Computed values

1. Cu₂GeTe₃ (Cm), Ge-site Ir, site fraction 1/5: DFT (r2SCAN) density of states within about 0.4 eV of the Fermi level 0.271 states/eV per atom
2. Sc₄RuIr₃ (I4/mmm), Sc-site Nb, site fraction 1/16: DFT-PBEsol density of states within about 0.4 eV of the Fermi level 0.269 states/eV per atom
3. MoSn₃S₄Te₄ (Cm), Te-site Se (4-fold site), site fraction 1/8: r2SCAN+SOC (remark: doubtful: the cells may differ in a second way, such as a distortion that only some of them made, so their differences needn't come from the stated change) density of states within about 0.4 eV of the Fermi level 0.381 states/eV per atom
4. Y₅Pd₄In (P4/mmm), Y-site Sr (14-fold site), site fraction 1/20: hybrid DFT (HSE06) density of states within about 0.4 eV of the Fermi level 0.500 states/eV per atom
5. Sc8Bi3AsTe4 (R-3m), S substituting for Te (site 1 of 2), 1 in 8: DFT-PBEsol density of states within about 0.4 eV of the Fermi level 0.517 states/eV per atom
6. Nb₅Se₄ (I4/m), Nb-site Ca (12-fold site), site fraction 1/15: DFT-PBEsol density of states within about 0.4 eV of the Fermi level 0.583 states/eV per atom
7. La2Ni4AlP3 (P-4m2), neutral La vacancy, 30-atom cell: hybrid DFT (HSE06) density of states within about 0.4 eV of the Fermi level 0.403 states/eV per atom
8. CuAl2-type Fe₂B, Fe-site As, site fraction 1/16: DFT (r2SCAN) density of states within about 0.4 eV of the Fermi level 0.506 states/eV per atom, spin polarisation near the Fermi level -42.06 %, net spin moment of the cell 33.41 μB, largest spin moment on one atom 2.566 μB
9. 9M-BaIrO₃: DFT (r2SCAN) density of states within about 0.4 eV of the Fermi level 0.349 states/eV per atom, spin polarisation near the Fermi level -38.17 %, largest spin moment on one atom 0.595 μB
10. SrPb₃Cu₂O₄F₄ (Amm2): DFT (r2SCAN) density of states within about 0.4 eV of the Fermi level 0.174 states/eV per atom, energy of mixing from Sr2CuO2F2 and Pb2CuO2F2 in the I4/mmm structure -2.871 meV/atom
11. Zr₂N₂Te (P-3m1), Zr-site Hf, site fraction 1/12: r2SCAN+SOC density of states within about 0.4 eV of the Fermi level 0.105 states/eV per atom
12. HfTiAsP (P-3m1): hybrid DFT (HSE06) density of states within about 0.4 eV of the Fermi level 0.245 states/eV per atom